With HSE06 hybrid DFT, we obtain for the Li-Ba pair (Liᵢ–Ba_Hf) in monoclinic HfO₂ [P2₁/c] (charge 0, spin 1/2, about C1 symmetry, nucleus: Hf with 7 O at 2.00 to 2.35 Å, 2.13 Å from the atom with the most spin) (remark: this charge is never the stable one; the isotropic part lacks core polarization) an A_iso(¹⁷⁷Hf) of -13.0 MHz and a ¹⁷⁷Hf anisotropic hyperfine parameter b (A∥ = a + 2b) of 0.58 MHz.
With HSE06 hybrid DFT, we obtain for Ag on the Hf site (Ag_Hf) in ordered Hf₀.₅Zr₀.₅O₂ [Pc] (polar orthorhombic phase, Hf and Zr in alternate (001) planes, charge -2, spin 1/2, about C1 symmetry, nucleus: Hf with 7 O at 2.05 to 2.26 Å, 3.7 Å from the atom with the most spin) (remark: hardly checked against measurements for such a metal; the isotropic part lacks core polarization) an A_iso(¹⁷⁷Hf) of 2.14 MHz and a ¹⁷⁷Hf anisotropic hyperfine parameter b (A∥ = a + 2b) of 0.79 MHz.